Calculated properties

Compound; Space group; Theory; E_form [eV per atom]
YFeTe3; Pm-3m; PET-OMat-S (machine-learned potential); -0.14